Calculated properties

1. GdPtZn2 in Cmcm, no. 63: r2SCAN D_calc 10.85 g/cm3, decomposition energy (negative if stable) 29 meV/atom, energy of cohesion 3.91 eV per atom, electronic density of states at the Fermi level N(EF) 0.56 per eV per atom
2. AgBi4S7 in Cm, no. 8: r²SCAN+rVV10 D_calc 6.61 g/cm3, decomposition energy (negative if stable) 46 meV/atom, energy of cohesion 3.26 eV per atom, electronic density of states at the Fermi level N(EF) 0.36 per eV per atom
3. Cs4Mg3Cl10 in I4/mmm, no. 139: r²SCAN+rVV10 D_calc 3.38 g/cm3, decomposition energy (negative if stable) 7 meV/atom, energy of cohesion 3.62 eV per atom
4. Ag2MgGeTe4 in I-42m, no. 121: r2SCAN D_calc 5.35 g/cm3, decomposition energy (negative if stable) 14 meV/atom, energy of cohesion 2.87 eV per atom
5. FePdSb6 in Pn-3, no. 201: r²SCAN+rVV10 D_calc 7.61 g/cm3, decomposition energy (negative if stable) -18 meV/atom, energy of cohesion 3.42 eV per atom, electronic density of states at the Fermi level N(EF) 0.00 per eV per atom
6. CuMnHfS4 in Imma, no. 74: r2SCAN D_calc 5.29 g/cm3, decomposition energy (negative if stable) 2 meV/atom, energy of cohesion 4.79 eV per atom, electronic density of states at the Fermi level N(EF) 0.08 per eV per atom
7. LaRhO3 in Cmcm: r2SCAN D_calc 7.80 g/cm3, decomposition energy (negative if stable) 65 meV/atom, energy of cohesion 5.90 eV per atom; vs experiment: LaRhO3 (perovskite, Pnma): density = 7.866 g/cm³ (from unit-cell volume)
8. CoTh2N3 in Immm, no. 71: r2SCAN D_calc 11.10 g/cm3, decomposition energy (negative if stable) -2 meV/atom, energy of cohesion 6.60 eV per atom, electronic density of states at the Fermi level N(EF) 0.20 per eV per atom
9. NaGaTe2 in I4/mcm, no. 140: r²SCAN+rVV10 D_calc 5.08 g/cm3, decomposition energy (negative if stable) -2 meV/atom, energy of cohesion 2.99 eV per atom
10. Y(CO3)2 in C2/c, no. 15: r2SCAN D_calc 3.52 g/cm3, decomposition energy (negative if stable) 126 meV/atom, energy of cohesion 6.04 eV per atom, electronic density of states at the Fermi level N(EF) 0.32 per eV per atom
11. Be2SnSiP4 in I-4, no. 82: r2SCAN D_calc 3.29 g/cm3, decomposition energy (negative if stable) 18 meV/atom, energy of cohesion 3.99 eV per atom
12. tetragonal PbSnF4: rev-vdW-DF2 D_calc 6.77 g/cm3, decomposition energy (negative if stable) 12 meV/atom; vs experiment: density = 6.57 g/cm³ (tetragonal, X-ray density)
13. Bi3B5O12 in Pnma, no. 62: r²SCAN+rVV10 D_calc 6.25 g/cm3, decomposition energy (negative if stable) 16 meV/atom, energy of cohesion 5.86 eV per atom
14. La2O2(CO3) in Ama2, no. 40: r2SCAN D_calc 5.33 g/cm3, decomposition energy (negative if stable) 23 meV/atom, energy of cohesion 6.74 eV per atom
15. Y3C2 in P-3m1, no. 164: vdW-DF3-opt2 D_calc 4.72 g/cm3, decomposition energy (negative if stable) 11 meV/atom, electronic density of states at the Fermi level N(EF) 0.45 per eV per atom
16. Ca3Pt2Bi3 in Cmcm, no. 63: r2SCAN D_calc 9.02 g/cm3, decomposition energy (negative if stable) 35 meV/atom, energy of cohesion 3.91 eV per atom, electronic density of states at the Fermi level N(EF) 0.31 per eV per atom
17. Pt2InSb in P-6m2, no. 187: r2SCAN D_calc 12.76 g/cm3, decomposition energy (negative if stable) -1 meV/atom, energy of cohesion 4.65 eV per atom, electronic density of states at the Fermi level N(EF) 0.36 per eV per atom
18. VFe in Pm-3m, no. 221: r2SCAN D_calc 7.01 g/cm3, decomposition energy (negative if stable) 55 meV/atom, energy of cohesion 4.72 eV per atom, electronic density of states at the Fermi level N(EF) 0.81 per eV per atom
19. Cs20Bi16N in Pm, no spin: r²SCAN+rVV10 D_calc 5.85 g/cm3, energy of cohesion 2.13 eV per atom, electronic density of states at the Fermi level N(EF) 0.443 per eV per atom
20. beta-TaON in P21/c, no. 14: r2SCAN D_calc 10.95 g/cm3, decomposition energy (negative if stable) -53 meV/atom, energy of cohesion 7.37 eV per atom
21. Zr5N4 in C2/m, no. 12: r2SCAN D_calc 7.02 g/cm3, decomposition energy (negative if stable) 16 meV/atom, energy of cohesion 7.03 eV per atom, electronic density of states at the Fermi level N(EF) 0.45 per eV per atom
22. Y4C5 in Pmc21, no. 26: r2SCAN D_calc 4.77 g/cm3, decomposition energy (negative if stable) -2 meV/atom, energy of cohesion 6.53 eV per atom, electronic density of states at the Fermi level N(EF) 0.29 per eV per atom
23. Y2Fe14Ga3C2 in C2/m: r2SCAN D_calc 7.17 g/cm3, decomposition energy (negative if stable) 88 meV/atom, energy of cohesion 4.74 eV per atom, electronic density of states at the Fermi level N(EF) 0.51 per eV per atom
24. CaPtSi3 in I4mm, no. 107: r2SCAN D_calc 6.04 g/cm3, decomposition energy (negative if stable) 12 meV/atom, energy of cohesion 5.04 eV per atom, electronic density of states at the Fermi level N(EF) 0.27 per eV per atom
25. HfZr5BC5 in C2/m, no. 12, no spin: r2SCAN D_calc 7.39 g/cm3, energy of cohesion 7.50 eV per atom, electronic density of states at the Fermi level N(EF) 0.223 per eV per atom
26. TlSe-type TlInTe2: r2SCAN D_calc 7.26 g/cm3, energy of cohesion 2.43 eV per atom, electronic density of states at the Fermi level N(EF) 0.199 per eV per atom
27. La2Pt4B in P21/m, no. 11: r2SCAN D_calc 12.50 g/cm3, decomposition energy (negative if stable) 16 meV/atom, energy of cohesion 6.31 eV per atom, electronic density of states at the Fermi level N(EF) 0.34 per eV per atom
28. double perovskite Sr2ScNbO6 in P21/c, no. 14: r2SCAN D_calc 5.19 g/cm3, decomposition energy (negative if stable) -65 meV/atom, energy of cohesion 6.52 eV per atom
29. Er2Hf2O7 in Fd-3m, no. 227: r2SCAN D_calc 9.53 g/cm3, decomposition energy (negative if stable) 61 meV/atom
30. TaRu in P4/mmm: r2SCAN D_calc 14.89 g/cm3, decomposition energy (negative if stable) 76 meV/atom, energy of cohesion 7.48 eV per atom, electronic density of states at the Fermi level N(EF) 0.92 per eV per atom; vs experiment: density = 14.83 g/cm³ (L1_0)
31. Rb3Pt4Tl4 in I-43m, no. 217: PBEsol D_calc 10.29 g/cm3, decomposition energy (negative if stable) -2 meV/atom, electronic density of states at the Fermi level N(EF) 0.41 per eV per atom
32. Zn7Ta8WO28 in P1, no. 1: r2SCAN D_calc 7.68 g/cm3, decomposition energy (negative if stable) 87 meV/atom, energy of cohesion 6.17 eV per atom